DFT results

formula, symmetry, case, functional, remark, defect formation energy [eV]
In5N2P2Sb, #119, "point defect V_In× (next to 4 P), 30-atom supercell, referenced to the pure elements", GGA-PBEsol, -, 2.5
ScAsTe, P4/nmm, "neutral Te vacancy, 24-atom cell, from the pure elements", optB88-vdW, doubtful: it includes the strain energy of another functional's geometry, 1.6
CaHf4S8, R-3m, "neutral S vacancy (3-fold site), 26-atom cell, from the pure elements", SevenNet-l3i5 (machine-learned potential), -, 4.1
AlVO4, #13, "point defect v_O× (next to 1 Al and 2 V), 24-atom supercell, referenced to the pure elements", HSE, -, 2.5
Ti2MoPd, #225, "point defect V_Pd×, 32-atom supercell, referenced to the pure elements", r²SCAN, -, 3.6
MgPt3O8, #166, "point defect Cu_i×, 48-atom supercell, referenced to the pure elements", r2SCAN+D3(BJ)-ATM, -, -1.9
Sn2Si4C3Ge3, #1, "point defect Si_Sn× (next to 1 C), 24-atom supercell, referenced to the pure elements", PET-OMat-S (machine-learned potential), -, -0.6
SrYBS4, P21/m, "neutral B vacancy, 28-atom cell, from the pure elements", GGA-PBEsol, -, 3.4
ordered In0.25Al0.75P0.25As0.75, #25, "point defect P_In×, 32-atom supercell, referenced to the pure elements", HSE, -, 2.6
LuAuAl, P31m, "neutral Al interstitial, 27-atom cell, from the pure elements", r²SCAN, -, 2.8
CsRbCdHgSb2, P3m1, "neutral Rb vacancy, 24-atom cell, from the pure elements", AM05, doubtful: it includes the strain energy of another functional's geometry, 2.0
MoNi2Si2, #127, "point defect Ni_Mo×, 30-atom supercell, referenced to the pure elements", mBEEF, doubtful: it includes the strain energy of another functional's geometry, 0.6
La3SeO3, #148, "point defect V_O×, 28-atom supercell, referenced to the pure elements", HSE, doubtful: it includes the strain energy of another functional's geometry, 6.2
ordered PdGa0.25Al0.75, #146, "point defect N_i×, 32-atom supercell, referenced to the pure elements", PET-MAD-S 1.6 (machine-learned potential), -, 1.9
In2Bi2Se5, P-3m1, "neutral Se vacancy (next to 3 Bi), 36-atom cell, from the pure elements", optB88-vdW, doubtful: it includes the strain energy of another functional's geometry, 1.3
TaMoSe3Te, Pmm2, "neutral Mo-on-Ta antisite (next to 6 Se), 24-atom cell, from the pure elements", OFR2, doubtful: it includes the strain energy of another functional's geometry, 0.5
V3Cr5, #65, "point defect v_Cr× (site 3 of 3), in the vanadium-rich limit, using a cell of 32 atoms", N12, doubtful: it includes the strain energy of another functional's geometry, 3.0
Pt2AgSn4, #166, "point defect O_i×, 28-atom supercell, referenced to the pure elements", r²SCAN, doubtful: it includes the strain energy of another functional's geometry, -1.3
NbCoAl5, P4/mmm, "neutral Co-on-Al antisite (11-fold site), 28-atom cell, from the pure elements", HSE, doubtful: it includes the strain energy of another functional's geometry, 0.4
Rh2ZnSn4, #166, "point defect Sn_Zn×, 28-atom supercell, referenced to the pure elements", HSE, doubtful: it includes the strain energy of another functional's geometry, 0.1
Y4Rh3Pd, #123, "point defect Rh_Pd×, 32-atom supercell, referenced to the pure elements", HSE, doubtful: it includes the strain energy of another functional's geometry, 0.0
TaCu4Zn5, P4/mmm, "neutral Cu-on-Zn antisite (site 1 of 3), 40-atom cell, from the pure elements", GGA-PBEsol, -, 0.1
ordered PbS0.2Se0.4Te0.4, #71, "point defect V_Se×, 30-atom supercell, referenced to the pure elements", r²SCAN, doubtful: a reported test of magnetic order or of stability may not show what is said of it, 2.6
Ru5Pt3, Cmm2, "neutral Pt vacancy (site 2 of 2), 32-atom cell, Ru-rich", r2SCAN+SOC, doubtful: it includes the strain energy of another functional's geometry, 1.8
TiSi3O8, #47, "point defect V_Si× (site 1 of 3), 36-atom supercell, referenced to the pure elements", HSE, doubtful: it includes the strain energy of another functional's geometry, 15.4
Sc4SeS3, Cmmm, "neutral S-on-Se antisite, 32-atom cell, from the pure elements", GGA-PBEsol, -, -0.6
YTaAl, #129, "point defect V_Y×, 24-atom supercell, referenced to the pure elements", BLYP, doubtful: it includes the strain energy of another functional's geometry, 2.5
Pb7Se5Te2, #12, "point defect V_Te×, 42-atom supercell, referenced to the pure elements", GGA-PBEsol, -, 2.0
ordered Hf0.5Zr0.5Au, #99, "point defect V_Au× (next to 8 Au, 2 Hf and 4 Zr), 32-atom supercell, referenced to the pure elements", PET-OMat-S (machine-learned potential), -, 1.8
NbN, #189, "point defect V_N×, in the nitrogen-rich limit, using a cell of 36 atoms", r²SCAN, -, 3.5
BaScCuTe3, #63, "point defect H_i×, 36-atom supercell, referenced to the pure elements", r²SCAN, -, 1.5
ordered In0.25Ga0.75Sb, #160, "point defect V_Sb× (site 1 of 8), 48-atom supercell, referenced to the pure elements", MACE-MPA-0 (machine-learned potential), -, 2.3